Calculated properties

When NH₂N(ads) → NHN(ads) + H(ads) on the Ru(101̄5) surface is calculated with harmonic transition-state theory on optB88-vdW//rev-vdW-DF2 (remark: the same calculation in rev-vdW-DF2 missed its lab check on barriers), the log10 of the forward rate constant in s⁻¹ (200 °C) is 7.1, the log10 of the forward rate constant in s⁻¹ (300 °C) is 8.2, the log10 of the forward rate constant in s⁻¹ (400 °C) is 8.9 and the log10 of the backward rate constant in s⁻¹ (300 °C, per site at unit coverages) is -0.2.